crystal	system	method	remark	activation energy Ea with respect to the adsorbed reactant state [eV]	transition-state energy relative to the separated reactants [eV]	activation energy of the reverse reaction starting from the adsorbed products [eV]
Si(111):H (1 H per top Si)	etch step (*Si)SiH2(OH) + H2O(g) → *SiH + SiH2(OH)2(g) (H2O breaking the last Si-Si back bond), in-plane cell area of 1.15 nm²	HSE06-D3(BJ)//r²SCAN+rVV10 with a ωB97M-V cluster correction	r2SCAN+rVV10 missed its lab check on barriers	1.40	1.05	2.06